First-principles data

Formula	Symmetry	measured	Theory	Shear modulus [GPa]	Young's modulus [GPa]
barium tin arsenide (BaSnAs2)	C2/c, No. 15	-	r2SCAN	19	49
strontium rhodium germanide (SrRhGe3)	P4/nmm, No. 129	-	r2SCAN	22	61
cesium rubidium lutetium oxide (CsRb3Lu4O8)	R-3m, No. 166	-	r2SCAN	55	139
WBO4	I41/amd	-	r2SCAN+U	129	334
zirconium zinc antimonide (Zr6ZnSb)	Fm-3m, No. 225	-	r2SCAN+rVV10	48	125
sodium gold hafnium oxide (Na5Au3Hf4O12)	C2/m, No. 12	-	r2SCAN	44	115
tantalum vanadium gold carbide (TaVAuC)	P-3m1, No. 164	-	r2SCAN	55	151
copper gallium sulfide (Cu2GaS3)	Fdd2, No. 43	-	r2SCAN	32	86
yttrium actinium vanadium nitride (YAc2V2N6)	I4/mmm, No. 139	-	r2SCAN	80	206
AuAl intermetallic	C2/m, No. 12	-	r2SCAN	35	94
Ba7ThTa15MoO48	P3	-	r2SCAN	39	101
Zn2SiO4-V	-	-	r2SCAN	75	198
beta-Si3N4	-	shear modulus = 123 GPa (β), Young's modulus = 310 GPa (ceramic, hot-pressed, >95% Si3N4)	r2SCAN	131	336
gadolinium bismuth oxide (GdBiO3)	P21/m, No. 11	-	r2SCAN	39	98
PbCd2Zn4In8Se20	P1, No. 1	-	r2SCAN+rVV10	18	47
6H-perovskite Ba3TiIr2O9	-	-	r2SCAN	66	173
TcAl	P4/mmm	-	r2SCAN	86	222
Nb7S12F	P31m, No. 157	-	r2SCAN+rVV10	20	49
palladium selenide (Pd7Se4)	P21212, No. 18	-	r2SCAN	29	81
Ni3Ga2Sb	P6/mmm	-	LDA	68	179
KCu2O2	I41/amd	-	r2SCAN	9	26
Hf2BeGe3Se	P4/nmm, No. 129	-	r2SCAN	81	199
potassium lithium aluminum silicide (KLiAl2Si2)	P4/nmm, No. 129	-	r2SCAN	20	49
CeZr6Sn16TcO48	P-31m, No. 162	-	r2SCAN	96	248